Simulation summary

| Formula | Symmetry | Functional | Enthalpy of formation [eV per atom] |
|---|---|---|---|
| ZrRuNiSi2 | I-4m2 | DFT (LDA) | -0.83 |
| BaGa5 | P6/mmm | DFT (LDA) | -0.31 |
| CuMo₂ | I4/mmm, No. 139 | rVV10 | 0.28 |
| Au4In7Sn | P-43m | DFT-r2SCAN | -0.28 |